Computed values

Crystal & Space group & Case & Theory & Remark & Result \\
\hline
TaIrO4(100) surface & C2/m, #12 & thickness t = 11.9 Å & PBEsol & - & surface energy 1.54 J/m2 \\
SrPd12 & Immm, #71 & neutral Pd vacancy (site 1 of 3), supercell of 26 atoms & r²SCAN+D3(BJ) & - & density of states within about 0.4 eV of the Fermi level 1.349 states/eV per atom \\
Sc2InGa2N5 & C2/m & (010) surface, 9.0 Å film & PBEsol & - & ionization energy 4.38 eV \\
Cd4HgS4Se & Cm & (010) surface, 4.2 Å film & HISS & - & computed smallest direct gap 3.138 eV \\
Pt2Sn3 & P63/mmc & Re substituting for Sn (6-fold site), 4.17% Re & TM & - & density of states within about 0.4 eV of the Fermi level 0.319 states/eV per atom; spin polarisation near the Fermi level -0.07 %; net spin moment of the cell 1.192 μB; largest spin moment on one atom 1.088 μB \\
WV2O6 & P42/mnm & Ag substituting for W, 1 in 4 & PBEsol & - & density of states within about 0.4 eV of the Fermi level 0.494 states/eV per atom; spin polarisation near the Fermi level 58.08 %; net spin moment of the cell 10.71 μB; largest spin moment on one atom 1.223 μB \\
Lu3Sc3In2O & Fmm2, #42 & - & MACE-MPA-0 (machine-learned potential) & - & bulk modulus 64 GPa \\
AsP3Te6 & Cm & - & vdW-DF3-opt1 & - & energy of formation 0.11 eV/atom \\
BaSrMgAs2(110) surface & Cmc2_1, #36 & thickness t = 13.1 Å & HISS+SOC & - & ionization energy 3.19 eV \\
Y3RhGa3Si2 & P-62m & (10-10) surface, 17.7 Å film & PBEsol & - & surface energy 1.37 J/m2 \\
ordered In0.375Ga0.625P0.25As0.75 & Cm, #8 & Bi incorporated on the As sublattice (site 2 of 6), on 1 of 18 sublattice sites & PBEsol & - & substitution energy 0.94 eV \\
Ca2Pd3Al4Ge & P-4m2, #115 & - & WC & - & energy of formation -0.68 eV/atom \\
TiGeO4 & P2/c, #13 & Sb incorporated on the Ti sublattice, on 1 of 4 sublattice sites & HSE06 & - & computed widest gap near the Fermi level 3.911 eV; computed gap between filled and empty levels 0.000 eV \\
Sn2HgBi2(100) surface & P4/mbm, #127 & thickness t = 8.6 Å & PBEsol & - & mean distance to the nearest neighbour 3.114 Å; distance between the film's outermost nuclei 7.549 Å; shortest distance between two atoms 3.093 Å \\
ordered In0.5Ga0.5Se & Pmm2, #25 & - & rVV10 & - & shear modulus (Hill average) 14.21 GPa; Young's modulus (Hill average) 36.60 GPa; Poisson's ratio (Hill average) 0.288 \\
Ti5RuFe4 & P4/mmm, #123 & Hf incorporated on the Ti sublattice (site 1 of 3), on 1 of 20 sublattice sites & r²SCAN+rVV10 & - & substitution energy 0.43 eV \\
V5Ge(100) surface & Cmmm, #65 & thickness t = 8.2 Å & BLYP & - & computed band gap 0.00 eV \\
LiNbIrAl & F-43m & - & vdW-DF3-opt2 & doubtful: the gap is so narrow that the bands may be crossed or inverted & computed smallest direct gap 0.790 eV \\
YNi4Sb2 & P4_2/mnm, #136 & - & PET-OMat-S (machine-learned potential) & - & volume 16.3 Å³/atom \\
Hf4GeC2S & P-6m2, #187 & - & rMS-RPBEl & - & density of states within about 0.4 eV of the Fermi level 0.286 states/eV per atom \\
Ti2CoPd & P4/mmm & - & PBEsol & - & density of states within about 0.2 eV of the Fermi level 1.194 states/eV per atom; mean Fermi velocity 2.185 10⁵ m/s; spin polarisation near the Fermi level 6.40 %; shear modulus (Hill average) 47.08 GPa; Young's modulus (Hill average) 129.8 GPa; elastic constant C11 240.3 GPa \\
BaSrNiSbO6 & F-43m & - & SCAN & - & energy of formation -2.17 eV/atom \\
LaAg3Sb2 & P-3m1, #164 & neutral La-on-Ag antisite defect (6-fold site), supercell of 36 atoms & MS0 & doubtful: the moment doesn't fit the electron count, so bands are partly filled on this k-mesh & net spin moment of the cell 0.936 μB; largest spin moment on one atom 0.162 μB \\
HfCu8In3 & P3m1, #156 & neutral In vacancy (next to 12 Cu and 4 In), 36-atom host supercell, chemical potentials taken from the elemental phases & r²SCAN+SOC & doubtful: it includes the strain energy of another functional's geometry & defect formation energy 0.36 eV \\